DFT results

We ran DFT (r2SCAN) on RbSrCuF6 (No. 74) and found that its ΔEf is -2.86 eV atom⁻¹.
When V2S3 (C2/c) is calculated with DFT (r2SCAN), the ΔEf is -1.21 eV atom⁻¹.
When AuSc5Se4 (No. 87) is calculated with DFT (r2SCAN), the ΔEf is -1.62 eV atom⁻¹.
When ThAgSn (No. 194) is calculated with DFT (r2SCAN), the ΔEf is -0.46 eV atom⁻¹.
We ran r2SCAN+rVV10 on Ba3InBi (C2/m) and found that its ΔEf is -0.74 eV atom⁻¹.
When Mg2Co3O8 (P63mc) is calculated with r2SCAN+U, the ΔEf is -1.59 eV atom⁻¹.
When MgRuP (No. 189) is calculated with DFT (r2SCAN), the ΔEf is -0.65 eV atom⁻¹.
We ran r2SCAN+U on BaBe2CoF8 (No. 12) and found that its ΔEf is -3.41 eV atom⁻¹.
We ran r2SCAN+U+rVV10 on Rb2HgMnBr6 (No. 12) and found that its ΔEf is -1.34 eV atom⁻¹.
When PdAu (Pmma) is calculated with DFT (r2SCAN), the ΔEf is -0.08 eV atom⁻¹.
We ran DFT (r2SCAN) on Sc11Ni4Zn9 (No. 65) and found that its ΔEf is -0.44 eV atom⁻¹.
When BaRuSb2 (Cmcm) is calculated with r2SCAN+rVV10, the ΔEf is -0.64 eV atom⁻¹.
We ran r2SCAN+U on LuCrF6 (No. 225) and found that its ΔEf is -3.69 eV atom⁻¹.
We ran r2SCAN+rVV10 on ZrBi3 (Cmcm) and found that its ΔEf is -0.24 eV atom⁻¹.
We ran DFT (r2SCAN) on Na2ErWO4(PO4) (No. 73) and found that its ΔEf is -2.78 eV atom⁻¹.
We ran r2SCAN+rVV10 on RbMgPdCl6 (No. 5) and found that its ΔEf is -1.54 eV atom⁻¹.